DFT results

a vacuum-separated HfO2 (210) slab containing 12 cation planes and constructed from the antipolar orthorhombic structure (space group Pbca) (indexing cell: 10.0 × 5.2 × 5.0 Å, adsorbates: none) was studied in one-shot HSE06 on r2SCAN+rVV10 orbitals and geometries (remark: this method missed its lab check; the k-mesh can miss a band edge), where its ionisation energy (from the bulk band edge, mean of both faces) equals 7.16 eV.

a freestanding (100)-oriented nonpolar Pbcn Hf0.5Zr0.5O2 thin film with a thickness of 6 cation layers (orientation given in the axes of a 4.9 × 5.7 × 5.2 Å cell, Hf planes alternating with Zr planes, 2 H2O per surface, in-plane cell area 30 Å²) was studied in one-shot HSE06 on r2SCAN+rVV10 orbitals and geometries (remark: this method missed its lab check; sensitive to the arrangement of H; the k-mesh can miss a band edge), where its ionisation energy (from the bulk band edge, mean of both faces) equals 8.25 eV.

a (100) slab in vacuum with 12 cation layers cleaved from bulk rock-salt ZnO (space group Fm-3m) (zero adsorbate coverage) was studied in one-shot HSE06 on r2SCAN+rVV10 orbitals and geometries (remark: this method missed its lab check; the k-mesh can miss a band edge), where its ionisation energy (from the bulk band edge, mean of both faces) equals 6.32 eV.

Within r2SCAN+rVV10, C2/m β-Ga2O3 as a free-standing (100) film of 6 cation layers (planes indexed in a 12.2 × 3.0 × 5.8 Å lattice, strained by +2% along both in-plane axes, bare surfaces) (remark: the same calculation in HSE06 missed its lab check; the k-mesh can miss a band edge) is found to have an ionisation energy (from the bulk band edge, mean of both faces) of 7.25 eV.

a free-standing (101) film of 8 cation layers cut from polar orthorhombic (Pca21) ZrO2 (polar axis c, 1×2 cell, with 3 × (OH⁻ added on the positive face and H⁺ added on the negative face) per 74 Å² cell) was studied in r2SCAN+rVV10 (remark: the same calculation in HSE06 missed its lab check; sensitive to the arrangement of H; the k-mesh can miss a band edge), where its ionisation energy (from the bulk band edge, polarization's positive face) equals 6.45 eV and its ionisation energy (from the bulk band edge, polarization's negative face) equals 5.53 eV.

a free-standing (001) film of 6 cation layers cut from brookite (Pbca) TiO2 (indexed on a 9.2 × 5.4 × 5.1 Å cell, in-plane lattice relaxed, with areas as cut, bare) was studied in one-shot HSE06 on r2SCAN+rVV10 orbitals and geometries (remark: this method missed its lab check; the k-mesh can miss a band edge), where its ionisation energy (from the bulk band edge, mean of both faces) equals 8.19 eV.